{"formula": "wurtzite GaN", "case": "Fe(Ga)-Sc(Ga) pair, charge 0, spin 5/2, about C1 symmetry, nucleus: Ga with 4 N at 1.94 to 1.95 Å, 3.16 Å from the atom with the most spin, mean of 2 alike", "xc": "r2SCAN on HSE06 geometries", "remark": "the isotropic part lacks core polarization; in a test radical the isotropic part was over 25% off the all-electron value", "A_iso(⁶⁹Ga) [MHz]": 7.51, "⁶⁹Ga anisotropic hyperfine parameter b (A∥ = a + 2b) [MHz]": 0.99}